crystal & space group & method & m$_h$ at 14° to [001] [m_0] & effective hole mass along a direction tilted 14° from the normal to the b–c plane [m_0] & hole effective mass along the b axis [m_0] \\
\hline
CdGaCl5 & C2/c & r2SCAN+rVV10 & 3.0 & 5.0 & 9.4 \\